Simulation summary

crystal & symmetry & theory & result \\
\hline
ordered Mg0.5Zn0.5O & R-3m, no. 166 & a calculation of effective masses (r2SCAN on HSE06's structure, without spin-orbit coupling) & hole mass in the lightest direction 2.00 mₑ; hole mass in the heaviest direction 2.59 mₑ; holes' distance to the next band at their edge 0.00 eV; electrons' least distance to the next band, among the states near their edge 3.93 eV; holes' least distance to the next band, among the states near their edge 0.00 eV \\
MgTeO4 & P2/c & a calculation of effective masses (r2SCAN on HSE06's structure, without spin-orbit coupling) & hole mass in the lightest direction 2.38 mₑ; hole mass in the heaviest direction 8.40 mₑ; holes' distance to the next band at their edge 0.86 eV; electrons' least distance to the next band, among the states near their edge 2.32 eV; holes' least distance to the next band, among the states near their edge 0.11 eV \\
LiSrAs & Pnma, no. 62 & a calculation of effective masses (r2SCAN on HSE06+D3's structure, without spin-orbit coupling) & hole mass in the lightest direction 0.27 mₑ; hole mass in the heaviest direction 0.95 mₑ; holes' distance to the next band at their edge 0.12 eV; electrons' least distance to the next band, among the states near their edge 0.44 eV; holes' least distance to the next band, among the states near their edge 0.06 eV; mean mass of the heavier carrier in r2SCAN 0.50 mₑ \\
CuZnSeBr & Pmmn, no. 59 & a calculation of effective masses (r2SCAN on HSE06+D3's structure, without spin-orbit coupling) & hole mass in the lightest direction 0.34 mₑ; hole mass in the heaviest direction 45.5 mₑ; holes' distance to the next band at their edge 0.69 eV; electrons' least distance to the next band, among the states near their edge 1.76 eV; holes' least distance to the next band, among the states near their edge 0.60 eV \\
Rb2AgPdCl5 & P4/mmm, no. 123 & a calculation of effective masses (r2SCAN on HSE06's structure, without spin-orbit coupling) & hole mass in the lightest direction 0.71 mₑ; hole mass in the heaviest direction 0.79 mₑ; holes' distance to the next band at their edge 0.53 eV; electrons' least distance to the next band, among the states near their edge 3.77 eV; holes' least distance to the next band, among the states near their edge 0.35 eV; greatest mass of either carrier in any direction in r2SCAN 0.79 mₑ \\
CaHI & P4/nmm, no. 129 & a calculation of effective masses (r2SCAN on HSE06+D3's structure, without spin-orbit coupling) & hole mass in the lightest direction 0.30 mₑ; hole mass in the heaviest direction 1.79 mₑ; holes' distance to the next band at their edge 0.58 eV; electrons' least distance to the next band, among the states near their edge 0.00 eV; holes' least distance to the next band, among the states near their edge 0.48 eV \\
ZnCN2 & R-3m & a calculation of effective masses (r2SCAN on HSE06's structure, without spin-orbit coupling) & hole mass in the lightest direction 0.58 mₑ; hole mass in the heaviest direction 1.12 mₑ; holes' distance to the next band at their edge 2.34 eV; least vertical distance from the electrons' band to the next, near its edge, in r2SCAN 4.35 eV; holes' least distance to the next band, among the states near their edge 0.00 eV \\
LiGaN & P-3m1, no. 164 & a calculation of effective masses (r2SCAN on HSE06's structure, without spin-orbit coupling) & hole mass in the lightest direction 0.21 mₑ; hole mass in the heaviest direction 7.67 mₑ; holes' distance to the next band at their edge 0.90 eV; electrons' least distance to the next band, among the states near their edge 3.05 eV; holes' least distance to the next band, among the states near their edge 0.81 eV \\
Pd3P2S8 & P-3m1, no. 164 & a calculation of effective masses (r2SCAN on HSE06's structure, without spin-orbit coupling) & hole mass in the lightest direction 2.34 mₑ; hole mass in the heaviest direction 2.90 mₑ; holes' distance to the next band at their edge 0.00 eV; electrons' least distance to the next band, among the states near their edge 0.32 eV; holes' least distance to the next band, among the states near their edge 0.00 eV; mean mass of the heavier carrier in r2SCAN 2.50 mₑ \\
CsLuZnSe3 & Cmcm, no. 63 & a calculation of effective masses (r2SCAN on HSE06's structure, without spin-orbit coupling) & hole mass in the lightest direction 0.29 mₑ; hole mass in the heaviest direction 7.11 mₑ; holes' distance to the next band at their edge 0.09 eV; electrons' least distance to the next band, among the states near their edge 0.26 eV; holes' least distance to the next band, among the states near their edge 0.02 eV; mean mass of the heavier carrier in r2SCAN 0.70 mₑ \\
Tl2SrO2 & P-3m1 & a calculation of effective masses (r2SCAN on HSE06's structure, without spin-orbit coupling) & hole mass in the lightest direction 0.90 mₑ; hole mass in the heaviest direction 2.13 mₑ; holes' distance to the next band at their edge 0.87 eV; electrons' least distance to the next band, among the states near their edge 3.06 eV; holes' least distance to the next band, among the states near their edge 0.46 eV \\
CaIn2O4 & Fd-3m, no. 227 & a calculation of effective masses (r2SCAN on HSE06's structure, without spin-orbit coupling) & hole mass in the lightest direction 3.31 mₑ; hole mass in the heaviest direction 3.31 mₑ; holes' distance to the next band at their edge 0.00 eV; electrons' least distance to the next band, among the states near their edge 3.43 eV; holes' least distance to the next band, among the states near their edge 0.00 eV; distance from the electrons' edge to the other spin's 0.00 eV \\